First-principles data

B1 Co2 Ir1 Sc1 in #123 was studied in r2SCAN, where its absorption cross section per unit volume of a small sphere in water from 400 to 700 nm equals 12 μm²/μm³ and its absorption cross section per unit volume of a small sphere in water from 700 to 1350 nm equals 4.3 μm²/μm³. Mg1 Rh2 Zr1 in #123 was studied in r2SCAN, where its E_f equals -0.82 eV/atom. Within r2SCAN, Li1 Pu2 S4 Sc1 in #10 is found to have a Sc–S nearest-neighbor distance of 2.62 Å, a Li–S nearest-neighbor distance of 2.65 Å and a Pu–S nearest-neighbor distance of 2.79 Å. Within r2SCAN, Ge1 Rh2 Ti1 in #139 is found to have a bulk modulus K of 222 GPa.